[transition-state theory on optB88-vdW//r2SCAN+rVV10] amorphous Al2O3 film surface with an areal OH density of 7.2/nm², reaction O-H* + MoCl5 → O-MoCl4* + HCl at a full inhibitor layer of pyrrole (bound by pyrrole + OH* → C4H4N* + H2O; 2.7 per nm²), 1.11 nm² cell, gas at 10 Pa (remark: not checked against measurements; from a constrained structure, not a true saddle; one patch of a glass that a learned potential made; the separated products may be too high; the slab has a lower form; the true top may be higher; with estimated vibrations): log10 of the net rate per site in s⁻¹ at 250 °C, ignoring competing reactions = 4.1, log10 of the net rate per site in s⁻¹ at 400 °C, ignoring competing reactions = 4.1, log10 of the net rate per site in s⁻¹ at 550 °C, ignoring competing reactions = 3.9